Calculated properties

Crystal	Symmetry	System	Functional	Remark	ε(0/-1) − E_VBM at +2% (001) biaxial strain, lowest-energy orientation [eV]
zinc-blende GaP	F-43m	Ta on Ga's site, in its lowest form at each charge	HSE06 hybrid DFT	the spin is unsure; a charge isn't stable at this strain; not checked against measurements	1.995